Calculated properties

| formula | space group | system | functional | total energy per atom referenced to zero strain [meV per atom] | uniaxial stress σ (positive in tension) [GPa] |
|---|---|---|---|---|---|
| In3Al2N2P3 | R3m | -1.2% uniaxial strain parallel to [1-100] | HSE06 hybrid DFT | 0.697 | -1.262 |